Simulation summary

Compound & System & Theory & Remark & Stable charge state at the a-In₂O₃ VBM [e] & Stable charge q with the Fermi energy at the amorphous In₂O₃ conduction-band edge [e] \\
\hline
Si on In's site with added H near the interface of amorphous HfO2 on amorphous In2O3 & 3.1 Å into the amorphous In2O3 from interface 1 & TASK & one site in one model; shallow levels aren't counted; includes a wider rearrangement of the stack & 4 & 2 \\